Calculated properties

| Formula | Space group | Theory | Remark | Formation energy referenced to the I-4m2 phases of Mg2Cd3Se2Te3 and Mg2Cd3S2Te3 [meV atom⁻¹] |
|---|---|---|---|---|
| Mg2Cd3SeSTe3 | No. 20 | r²SCAN+D3(BJ) | doubtful: it includes the strain energy of another functional's geometry | 0.328 |